According to MACE-MPA-0 (machine-learned potential), AlGa2Sb3 in I-4m2, #119 (biaxial ε_∥ = -3%, (001) plane) has a lowest optical phonon frequency at Γ (imaginary shown as negative) of 54.10 1/cm.
According to PET-MAD-S 1.6 (machine-learned potential), B20 CoSi in P213, #198 (biaxial ε_∥ = +0.5%, (111) plane) has a lowest optical phonon frequency at Γ (imaginary shown as negative) of 183.7 1/cm.
According to r2SCAN, Rh3Si2 in P-3m1, #164 (biaxial ε_∥ = +2%, (0001) plane) has a lowest optical phonon frequency at Γ (imaginary shown as negative) of 164.4 1/cm.
According to PET-OMAD-S (machine-learned potential), ordered Sc0.5Ga0.5N in P4/mmm, #123 has a lowest optical phonon frequency at Γ (imaginary shown as negative) of 135.5 1/cm.